bixbyite In2O3 (Ia-3), Cu on In's site, on the In site with 6 O neighbours at a mean 2.18 Å, net spin 2 μB at charge 0 and 1 μB at charge -1, in a metastable form at charge -1 | HISS (remark: this method missed its lab check) | transition level above valence band (0/-1): 1.80 eV | transition level below conduction band (0/-1): 1.74 eV
ferroelectric LiNbO₃ (R3c), S_O defect | r2SCAN with HSE06 band edges (remark: the host's gap is unsure; the carriers probably lie mostly on the host's atoms) | transition level above valence band (+2/0): 2.65 eV | transition level below conduction band (+2/0): 2.38 eV
ZnInGaO4 (R3m), vanadium (V, which isn't a vacancy) on Ga's site | hybrid DFT (HSE06) (remark: less sure for a partly filled d or f shell; the host's gap may be too narrow; this method missed its lab check) | transition level above valence band (+2/+1): 1.20 eV | transition level below conduction band (+2/+1): 1.83 eV | transition level above valence band (+1/0): 2.34 eV | transition level below conduction band (+1/0): 0.70 eV
monoclinic ZrO2 (P21/c), Te on O's site, in its lowest form at each charge | hybrid DFT (HSE06) (remark: not checked against measurements) | transition level above valence band (+2/0): 3.01 eV | pressure coefficient of the transition level's height above the valence band (+2/0): -18 meV/GPa | pressure coefficient of the transition level's depth below the conduction band (+2/0): 14 meV/GPa
Si, S_Si–Clᵢ, net spin 0 μB at charge +1 and 1 μB at charge 0 | hybrid DFT (HSE06) (remark: it has rearranged away from the named sites) | transition level above valence band (+1/0): 0.98 eV | transition level below conduction band (+1/0): 0.16 eV
(O₂)_Se defect in isolated 1L 1T-HfSe₂ | dielectric-dependent range-separated hybrid r2SCAN (remark: depends on the cell's size; the same atoms are lower as another defect; one charge is never the lowest in HSE06 (negative U); such values missed their lab check) | transition level above valence band (0/-1): 1.29 eV | transition level below conduction band (0/-1): 0.76 eV | transition level relative to the vacuum level (0/-1): -5.20 eV
beta-N₄Si₃, C_N defect, in its lowest form at each charge | DD-r2SCAN (remark: not checked against measurements) | transition level above valence band (+1/0): 1.43 eV | pressure coefficient of the transition level's height above the valence band (+1/0): 17 meV/GPa | pressure coefficient of the transition level's depth below the conduction band (+1/0): -3 meV/GPa
quartz-type GeO₂, Cuᵢ defect | r2SCAN with HSE06 band edges (remark: a lower state may be missing; less sure for a partly filled d or f shell; an unsure finite-size correction; the host's gap may be too narrow) | transition level above valence band (+2/+1): 1.98 eV | transition level below conduction band (+2/+1): 3.51 eV